Within LDA, zirconium germanide (Zr3Ge) in P42/n is found to have a formation energy of -0.60 eV per atom.

Within PBEsol with ACBN0's U's, chalcopyrite AgInTe2 is found to have a mean U of the most electronegative anion's p shell by ACBN0 of 2.6 eV.

a LaSb3Se6(10-1) slab in P21/m was studied in the study of adsorption in HSE06 (starting from r2SCAN+rVV10's structures), where its adsorption energy of CO by HSE06 equals 0.00 eV.

The (0001) face of strontium palladium boride (Sr3Pd7B2) in R-3m was studied in RPBE, where its adsorption energy of H by RPBE equals -0.51 eV.

Within r2SCAN, Y2RuZn4 intermetallic in P4/nmm is found to have a shear modulus of 54 GPa and a Young's modulus of 137 GPa.

RaSrO2 in R-3m was studied in r2SCAN, where its density equals 7.11 g/cm³, its energy above competing phases equals 49 meV/atom and its cohesive energy equals 4.94 eV/atom.

Within r2SCAN, thallium aluminum telluride (TlAlTe2) in I4/mcm is found to have a volume of 32.0 Å³ per atom.

The (102) surface of Ga4SnSb2Se in I-4 was studied in r2SCAN, where its surface energy equals 0.52 J/m².

Within r2SCAN+rVV10, scandium carbide (Sc3C) in R-3m is found to have a magnetic moment of 0.00 μB per atom.

a Cu2BeGeSe4(102) slab in I-42m was studied in r2SCAN+rVV10, where its semilocal electron affinity equals 4.82 eV and its semilocal ionisation energy equals 5.01 eV.

ThGeO4 in I41/a (start: r²SCAN) was studied in GW (G0W0@r2SCAN), where its computed band gap equals 7.09 eV.

Within r2SCAN, from the Fermi surface, cobalt gallium germanide (Co4GaGe3) in R3 is found to have a mean plasma frequency of 2.72 eV.

Within HSE06 with spin-orbit coupling where it matters, at 300 K, wurtzstannite Cu2ZnSnS4 is found to have a density-of-states mass of the holes in HSE06 of 1.11 mₑ.

hexagonal Ge2Sb2Te5 in P-3m1 was studied in vdW-DF-cx, where its formation energy equals -0.11 eV per atom. In the lab, it shows a formation enthalpy of -0.1107 eV/atom (layered tetradymite-like, 298 K, silver-saturated, extrapolated from 455-505 K, EMF of galvanic cells).

Within r2SCAN, against HSE06's band edges, a Na interstitial in FeSi-type RuSi is found to have a defect's donor level, below the conduction-band bottom of 0.12 eV and a defect's deepest level, from the nearer band edge of 0.12 eV.

The (001) face of Zr3Zn intermetallic in I4/mmm was studied in r2SCAN, where its surface energy equals 1.65 J/m².

In2SbSe in P4/mmm was studied in r2SCAN+rVV10, where its share of the equilibrium shape on {001} equals 13.9 %.

Within r2SCAN+rVV10, InAsSe in Cmcm is found to have a magnetic moment of 0.00 μB per atom.

A neutral Cu vacancy in Cu2Al2Te3S in C2 was studied in r2SCAN+rVV10, where its change of the net moment by a vacancy equals 0.00 μB.

Within r2SCAN+rVV10, Zr5In4Al in P4/mmm is found to have a density of 7.39 g/cm³, an energy above competing phases of 11 meV/atom, a cohesive energy of 4.88 eV/atom and a states at Fermi level of 0.58 per eV per atom.

Within r2SCAN, calcium rhodium silver hydride (CaRhAgH6) in F-43m is found to have a density of 4.95 g/cm³, an energy above competing phases of 6 meV/atom and a cohesive energy of 3.08 eV/atom.

Within DD-RSH-CAM with spin-orbit coupling, yttrium silver telluride (YAgTe2) in P-421m is found to have a computed excess of the least direct gap over the band gap by DD-RSH-CAM of 0.03 eV.

Within HSE06, CaGeO3 in C2/c is found to have a computed least direct gap of 5.24 eV, a computed band gap with spin-orbit coupling of 5.20 eV, a density of 3.73 g/cm³ and an energy above competing phases of 34 meV/atom. In the lab, CaGeO3 (perovskite, Pnma) shows a density of 5.17 g/cm³.

Within r2SCAN, takedaite (Ca3(BO3)2) is found to have an energy of a vacancy of O in a face of 6.43 eV.